First-principles data

When the reaction CH3O* → HCHO* + H* on Ru(10-11) is calculated with harmonic transition-state theory on r2SCAN+rVV10//rev-vdW-DF2 (remark: the same calculation in rev-vdW-DF2 missed its lab check on barriers), the decadic logarithm of the forward rate coefficient in s⁻¹ at 200 °C is 6.2, the decadic logarithm of the forward rate coefficient in s⁻¹ at 300 °C is 7.3, the decadic logarithm of the forward rate coefficient in s⁻¹ at 400 °C is 8.1 and the common logarithm of the rate constant of the back reaction in s⁻¹ per site, at 300 °C and unit coverages is 2.5.
When the reaction SiH3CH3* → CH3* + SiH3* on Mo(110) is calculated with harmonic transition-state theory on optB88-vdW//rev-vdW-DF2 (remark: the same calculation in rev-vdW-DF2 missed its lab check on barriers; it probably has a faster way to split), the decadic logarithm of the forward rate coefficient in s⁻¹ at 200 °C is 7.9, the decadic logarithm of the forward rate coefficient in s⁻¹ at 300 °C is 8.9, the decadic logarithm of the forward rate coefficient in s⁻¹ at 400 °C is 9.5, the common logarithm of the rate constant of the back reaction in s⁻¹ per site, at 300 °C and unit coverages is 4.1 and the base-10 logarithm of the reactive sticking coefficient at 300 °C is 0.0.